Task: estimate the r2SCAN shifted to the HSE06 gap result for W₁₁MoO₃₆ (space group Pmmm).
Answer: calculated onset above band gap 1.09 eV, onset of direct absorption at 10 per μm 2.75 eV, direct absorption at 589 nm 0.00 per μm and efficiency of an ideal solar cell 0.5 μm thick by direct absorption 6.0 %

Q: What does r2SCAN shifted to the HSE06 gap+SOC give for Bi₁₄PdBr₁₆ (space group P-1)?
A: The calculated onset above band gap is 0.20 eV, the onset of direct absorption at 10 per μm is 2.03 eV, the direct absorption at 589 nm is 15 per μm and the efficiency of an ideal solar cell 0.5 μm thick by direct absorption is 27.6 %.

Task: estimate the r2SCAN shifted to the HSE06 gap+SOC result for Na₂CaBiH (space group P4/mmm).
Answer: calculated onset above band gap 1.05 eV, onset of direct absorption at 10 per μm 2.19 eV, direct absorption at 589 nm 8.3 per μm and efficiency of an ideal solar cell 0.5 μm thick by direct absorption 3.9 %

Q: What does r2SCAN+rVV10 shifted to the HSE06 gap give for CdNpI₆ (space group P-31m)?
A: The calculated onset above band gap is 0.10 eV, the onset of direct absorption at 10 per μm is 3.29 eV, the direct absorption at 589 nm is 3.6 per μm and the efficiency of an ideal solar cell 0.5 μm thick by direct absorption is 21.1 %.